HSE06+D3(BJ) predicts that a (11-20) slab of InGaZnO4 (indium gallium zinc oxide) (space group R3m, rhombohedral) (8.3-Å-thick slab) has a valence band maximum below the vacuum level of 7.13 eV.
PBEsol predicts that Re substituting for Mn (site 1 of 3) in MnGa (space group R-3m) (1 in 13) has an electronic DOS in a window of about ±0.4 eV centered on the Fermi energy of 0.841 states/eV per atom, a spin polarization near EF of 12.77 %, a net spin magnetisation per cell of 22.44 μ_B and a maximum site-projected spin moment of 2.130 μ_B.
r2SCAN gives Zr2TiGaC (zirconium titanium gallium carbide) (space group Cmcm, orthorhombic) an enthalpy of formation of -0.76 eV atom⁻¹.
PBE0 gives a Br atom occupying an O lattice site (site 3 of 5) in K2MgH4Cr2O10 (space group P-1, triclinic) (1 in every 20 substituted) a calculated E_gap (HOMO-LUMO) of 3.297 eV, a net spin magnetisation per cell of 1 μ_B and a maximum site-projected spin moment of 0.803 μ_B.
r2SCAN+rVV10 gives Ag2InAlTe4 (silver indium aluminum telluride) (space group I-4, tetragonal) a calculated largest energy gap near the Fermi level of 1.095 eV and a calculated E_gap (HOMO-LUMO) of 1.095 eV.
HSE06 gives a (1 0 0) slab of Pt3Si (platinum silicide) (space group Pnma, orthorhombic) (13.8-Å-thick slab) a work function Φ of 5.00 eV.
HSEsol predicts that a (0 1 0) slab of Sr3Au2Ga4 intermetallic (space group C2/m, monoclinic) (6.7-Å-thick slab) (remark: doubtful: it includes the strain energy of another functional's geometry) has a γ_surf of 0.92 J m-2.
r2SCAN predicts that a (1 0 0) slab of Ag8Ga intermetallic (space group I4/mmm, tetragonal) (8.5-Å-thick slab) has an electronic DOS in a window of about ±0.2 eV centered on the Fermi energy of 0.336 states/eV per atom.
optB88-vdW gives Cd substituting for Zn in Cu2ZnSiSTe3 (space group Cm) (1 in 4) (remark: doubtful: it includes the strain energy of another functional's geometry) a substitutional energy of 0.13 eV.
HSEsol predicts that a (110) film of Hf2RhZn (about 9 Å thick, with Cu for the outermost Rh) has a work function Φ of 4.40 eV.
HSE06 gives an Au atom occupying an Ag lattice site (site 3 of 3) in Ca2Ag4ZnAl3 intermetallic (space group P-4m2, tetragonal) (1 in every 16 substituted) a substitutional energy of -1.08 eV.
LDA gives a Zn atom occupying an Ag lattice site (6-fold site) in BaAg2Bi2 intermetallic (space group P-1, triclinic) (1 in every 12 substituted) an electronic DOS in a window of about ±0.4 eV centered on the Fermi energy of 0.293 states/eV per atom.
LDA predicts that the (10-10) surface of WTi2O6 (space group P-31m) (17.2 Å film) has an electronic DOS in a window of about ±0.2 eV centered on the Fermi energy of 0.723 states/eV per atom, a spin polarization near EF of 2.41 % and a maximum site-projected spin moment of 0.333 μ_B.
PBEsol predicts that a (0 1 0) slab of RbCaBrI2 (space group P2_1/m, monoclinic) (6.9-Å-thick slab) has a γ_surf of 0.22 J m-2.
PBEsol gives neutral Sc on the Pt site (next to 2 Si) in Sc3Pt7Si4 (scandium platinum silicide) (space group P-1, triclinic) (28-atom supercell, referenced to the pure elements) a formation enthalpy of 0.64 eV.
PBEsol gives Fe2Co2Pd intermetallic (space group I4/mmm, tetragonal) a B0 of 209 GPa.
PBEsol gives a neutral Be vacancy (site 2 of 2) in Be2Ru (space group P63/mmc) (36-atom cell, Be-rich) a formation enthalpy of 1.91 eV.
r2SCAN+SOC predicts that neutral In on the Y site in CaYPt4In2 intermetallic (space group P-6m2, hexagonal) (simulation box of 32 atoms) has an electronic DOS in a window of about ±0.4 eV centered on the Fermi energy of 0.424 states/eV per atom.
LDA predicts that a (11-20) slab of SrRuNiO6 (strontium ruthenium nickel oxide) (space group P312, trigonal) (10.0-Å-thick slab) (remark: doubtful) has a work function Φ of 6.14 eV.
rev-vdW-DF2 predicts that a (1 0 0) slab of AgInSe2 (silver indium selenide) (space group Pna2_1, orthorhombic) (14.6-Å-thick slab) has a calculated band-gap energy of 0.63 eV. As measured, bulk AgInSe2 (chalcopyrite, I-42d) has a band gap of 1.24 eV (300 K).
r2SCAN predicts that neutral Cu on the Ni site in TiNi4Cu intermetallic (space group F-43m, cubic) (24-atom supercell, referenced to the pure elements) has a formation enthalpy of 0.36 eV.
r2SCAN predicts that a neutral Pt-on-Fe antisite (next to 4 Co and 10 Fe) in Fe9Co2Pt (space group P4/mmm) (24-atom cell) (remark: doubtful: the result may have an error that comes from the set-up or the analysis) has a mean outward NN displacement Δr around the defect of 0.030 Å.
WC predicts that a Cd atom occupying a Zn lattice site in La6CoZn2 intermetallic (space group P-62m, hexagonal) (1 in every 6 substituted) (remark: doubtful: it includes the strain energy of another functional's geometry) has a substitutional energy of -0.10 eV.
r2SCAN gives Na substituting for Si in SiO2 (space group P6322) (1 in 12) a relative change in volume per atom of 4.001 %.
PBEsol gives Sc substituting for Zr (6-fold site) in Zr10FeSb5 (space group C2) (1 in 20) (remark: doubtful) a net spin magnetisation per cell of 3.107 μ_B.
HISS gives Cd substituting for Al (site 5 of 5) in TiNiAl5 (space group R3m) (1 in 20) an electronic DOS in a window of about ±0.4 eV centered on the Fermi energy of 0.370 states/eV per atom.
LDA predicts that a (0 1 0) slab of ZrGeO4 (space group P2_1/c, monoclinic) (9.3-Å-thick slab) has a valence band maximum below the vacuum level of 7.88 eV.
SG4 gives CaAg2In2 (space group Fmmm) an electronic DOS in a window of about ±0.4 eV centered on the Fermi energy of 0.443 states/eV per atom.
PBEsol gives Cs2ThI6 (space group P-3m1) an atomic volume of 46.1 Å3/atom.
CAM-B3LYP gives a neutral Gd interstitial in Gd2Cl3 (gadolinium chloride) (space group C2/m, monoclinic) (simulation box of 30 atoms) a net spin magnetisation per cell of 94 μ_B and a maximum site-projected spin moment of 7.541 μ_B.
rVV10 predicts that a sheet of RhSbS3 (space group P21/m) (3 layers) has an energy of cleavage of 0.39 J m-2.
PBEsol gives a Co atom occupying a Cd lattice site in orthorhombic Cd2SnO4 (1 in every 8 substituted) a substitutional energy of 1.71 eV.